{"formula": "BiSbI6", "sg": "R3", "case": "2D form, 2 ML", "xc": "revPBE+D3", "effective mass of electrons [m0]": 0.40}
{"formula": "TaNbP2", "sg": "Imm2", "case": "(1 0 0) slab, 8.3 Å thick film", "xc": "PET-OMat-S+D3(BJ) (machine-learned potential)", "surface energy per unit area [J/m^2]": 3.36}